First-principles data

Compound, Space group, System, Method, Result
wurtzite GaN, P63mc, "Rh on Ga's site, charge 0, spin 1, about C3v symmetry, nucleus: Ga with 4 N at 1.94 to 1.95 Å, 6.39 Å from the atom with the most spin, mean of 6 alike", PBEsol on HSE06 geometries, ⁶⁹Ga quadrupole coupling constant 2.89 MHz; N↑ − N↓ in the atom's Voronoi cell 0.002 electrons
β-gallium(III) oxide, -, "defect pair of a lithium-for-gallium substitution and a chlorine-for-oxygen substitution, charge +1, spin 1, on the Ga site with 4 O at a mean 1.84 Å and the O site with 3 Ga at a mean 1.91 Å, about Cs symmetry, nucleus: Ga with 6 O at 1.93 to 2.07 Å, 1.99 Å from the atom with the most spin, mean of 2 alike", HSE06, ⁶⁹Ga quadrupole coupling constant 11.6 MHz; EFG asymmetry (Vxx − Vyy)/Vzz 0.43; N↑ − N↓ in the atom's Voronoi cell -0.006 electrons; integrated s spin density inside the atomic PAW sphere -0.004 electrons; atomic p spin population ρp (PAW sphere) -0.006 electrons